First-principles data

With r²SCAN with a full core hole, we obtain for an O atom (neighbours Zn at 1.82 Å (which has 3 O), In at 2.10 Å (5 O), In at 2.23 Å (5 O); 3.91 Å from the defect) at an O vacancy (charge 0; the missing O was bonded to 3 In and 1 Ga; nearest metals In at 2.0 Å, Ga at 2.0 Å, In at 2.2 Å, In at 2.5 Å and Zn at 3.5 Å) in amorphous InGaZnO$_{4}$ with a low mass density of 4.75 g cm⁻³ (spectral broadening 1 eV, measured ZnO peak used as the energy calibration standard) (remark: not checked against measurements; a learned potential made the glass) an O K-edge XANES peak height (absolute cross section, peak 1 of 5) of 0.74 Mb, a σ$_{abs}$ at O K-edge peak 2 of 5 of 0.70 Mb, an O K-edge NEXAFS cross section at the 3rd of 5 maxima of 0.61 Mb, a peak absorption cross section σ$_{peak}$ at the oxygen K edge (4th peak out of 5) of 0.44 Mb and a peak absorption cross section σ$_{peak}$ at the oxygen K edge (5th peak out of 5) of 0.48 Mb.